Simulation summary

1. ZrAg2Rb2Se2Te2 (C2), Se_Ag^{0} (site 2 of 2), 36-atom host supercell, chemical potentials taken from the elemental phases: r2SCAN+rVV10 (remark: doubtful: it includes the strain energy of another functional's geometry) formation energy 1.2 eV
2. ScSb5Se3Te6 (P1), V_Te^{0} (site 1 of 6), 30-atom host supercell, chemical potentials taken from the elemental phases: mBEEF (remark: doubtful: it includes the strain energy of another functional's geometry) formation energy 1.5 eV
3. tavorite FeLiSO4F, V_S^{0}, 32-atom host supercell, chemical potentials taken from the elemental phases: WC (remark: doubtful: it includes the strain energy of another functional's geometry) formation energy 4.0 eV
4. NiIr6Ru (P4/mmm), Ru_Ni^{0}, 32-atom host supercell, chemical potentials taken from the elemental phases: HSE06 (remark: doubtful: it includes the strain energy of another functional's geometry) formation energy -0.7 eV
5. La3Rh2CuIn3 (P31m), neutral Cu-on-In antisite, 27-atom cell, from the pure elements: HSE06 (remark: doubtful: it includes the strain energy of another functional's geometry) formation energy 1.1 eV
6. Al4In4P5Sb3 (Pm), Sb_P^{0} (site 5 of 5), 64-atom host supercell, chemical potentials taken from the elemental phases: r2SCAN formation energy 0.7 eV
7. CdHg5SeTe5 (P1), neutral Te vacancy (site 5 of 5), 24-atom cell, from the pure elements: HSE06 (remark: doubtful: it includes the strain energy of another functional's geometry) formation energy 1.2 eV
8. Ga9ZrSc2 (P4/mmm), C_i^{0}, 48-atom host supercell, chemical potentials taken from the elemental phases: r2SCAN+SOC (remark: doubtful: it includes the strain energy of another functional's geometry) formation energy 1.9 eV
9. CoLa2Si (R3m), Si_i^{0}, 28-atom host supercell, chemical potentials taken from the elemental phases: PBEsol formation energy -0.8 eV
10. Ru4VNb3 (P4/mmm), Vac_V^{0}, 32-atom host supercell, chemical potentials taken from the elemental phases: HSE06 (remark: doubtful: it includes the strain energy of another functional's geometry) formation energy 2.7 eV
11. CoNaK2N6O12 (Fm-3), V_O^{0}, 44-atom host supercell, chemical potentials taken from the elemental phases: SCAN+rVV10 (remark: doubtful: it includes the strain energy of another functional's geometry) formation energy 2.2 eV
12. Al2Zn3Ag2 (C2/m), V_Zn^{0} (next to 4 Ag, 3 Al and 5 Zn), 28-atom host supercell, chemical potentials taken from the elemental phases: SOGGA (remark: doubtful: it includes the strain energy of another functional's geometry) formation energy 0.7 eV
13. Zn2Hg2Se3Te (P-4m2), Se_Te^{0}, 32-atom host supercell, chemical potentials taken from the elemental phases: r2SCAN+D4 formation energy -0.3 eV
14. In2CuPd5 (Pbam), V_Pd^{0} (site 3 of 3), 32-atom host supercell, chemical potentials taken from the elemental phases: PBEsol formation energy 1.5 eV
15. Zn2Cu2La (I4/mmm), Cu_i^{0}, 25-atom host supercell, chemical potentials taken from the elemental phases: PET-OMat-S (machine-learned potential) formation energy 0.7 eV
16. Ga4In2PAs5 (Cm), V_Ga^{0} (site 3 of 4), 36-atom host supercell, chemical potentials taken from the elemental phases: PBEsol+D3 (remark: doubtful: it includes the strain energy of another functional's geometry) formation energy 3.6 eV